Simulation summary

Calculations on an O atom (neighbours Ga at 1.89 Å (which has 4 O), Ga at 1.91 Å (5 O), Ga at 1.98 Å (5 O), Zn at 2.12 Å (4 O); 3.74 Å from the defect) at an O vacancy (charge +2; the missing O was bonded to 2 Ga and 1 Zn; nearest metals Zn at 2.2 Å, Ga at 2.9 Å, Ga at 3.4 Å, Ga at 3.4 Å and Zn at 3.4 Å) in non-crystalline Ga-Zn oxide of metal composition Ga:Zn = 2:1 with r²SCAN ΔSCF (remark: not checked against measurements; a learned potential made the glass; includes a lasting rearrangement of the glass; without the cell's charged background, about 0.2 eV higher per unit of positive charge) yield an oxygen 1s core-level binding energy minus its mean value in the film without defects of 0.00 eV.
With HSE06 ΔSCF on r²SCAN geometries, we obtain for an O atom (of a hydroxyl; neighbours Ga at 1.88 Å (which has 4 O), Ga at 2.04 Å (3 O); H at 0.972 Å; 0.97 Å from the defect) at interstitial H (charge -1; as a hydroxyl; nearest metals Ga at 2.4 Å, Ga at 2.5 Å, In at 3.1 Å, Ga at 3.3 Å and Ga at 3.3 Å) in amorphous In-Ga-Zn oxide (In:Ga:Zn = 1:2:1) (remark: a learned potential made the glass; metals trap two of the electrons, and in HSE06 such forms are almost never as stable as charge +1; includes a lasting rearrangement of the glass; without the cell's charged background, about 0.2 eV higher per unit of positive charge) an oxygen 1s core-level binding energy minus its mean value in the film without defects of 1.89 eV.